First-principles data

Calculations on Ti2NP in R3m with DFT-LDA yield a computed band gap of 0.00 eV.
Calculations on Ti4TaWAl6 in #12 with HSE12s+SOC yield an average volume per atom of 15.8 Å³ per atom.
Calculations on TeSe3O8 in #40 with r2SCAN+D3(BJ) (remark: without LO-TO splitting) yield a highest optical phonon frequency at Γ of 911 1/cm.
Calculations on LiLuC2O6 in #148 with SevenNet-0 (machine-learned potential) yield an average volume per atom of 10.8 Å³ per atom.
Calculations on Be2CdZnSe4 in #160 with DFT (PBEsol) yield an elastic stiffness coefficient c13 of 40.01 GPa, an elastic stiffness coefficient c33 of 141.4 GPa, an elastic stiffness coefficient c44 of 27.00 GPa, a Voigt-Reuss-Hill Poisson ratio ν_VRH of 0.296, a longitudinal acoustic velocity (polycrystalline average) of 4.554 km s⁻¹ and an isotropic aggregate V_S of 2.450 km s⁻¹.
Calculations on Sr2MgP2 in #36 with DFT (PBEsol) yield an electron effective mass of 0.36 mₑ.
With DFT (PBEsol), we obtain for Zr2VZn in #123 (remark: doubtful) an electrical resistivity at 300 K of 66.0 μΩ·cm.
Calculations on LaPd2Pt2Ag in #44 with SevenNet-0 (machine-learned potential) yield a lowest ω_opt(Γ) (< 0 if imaginary) of 37.63 1/cm.
With MACE-MPA-0 (machine-learned potential), we obtain for CdAg2TiS4 in I-4 a K_0 of 46 GPa.
With PET-OMat-S (machine-learned potential), we obtain for CaAu2GeS4 in I222 a K_0 of 13 GPa.
Calculations on Li3VTe4 in #215 with DFT (r2SCAN) (remark: without LO-TO splitting) yield a highest optical phonon frequency at Γ of 372 1/cm.
With DFT (r2SCAN), we obtain for Ru4Al3In9 in #1 (+1.2% biaxial strain in the (001) plane) an average volume per atom of 21.3 Å³ per atom.
Calculations on Cu2MoBr6 in R-3 (+2.4% biaxial strain in the (0001) plane, other dimensions held) with r2SCAN+D3(BJ) yield a computed band gap of 0.00 eV.
With DFT (r2SCAN), we obtain for K2CdSiO4 in #82 a static dielectric constant κ of 14.4.
Calculations on LuInF4 in #15 with PET-MAD-S 1.6 (machine-learned potential) (remark: without LO-TO splitting) yield a highest optical phonon frequency at Γ of 539 1/cm.
With hybrid DFT (HSE06), we obtain for CsCl2 in C2/m (on the lattice of CsBr2) a computed minimum vertical band gap of 3.813 eV.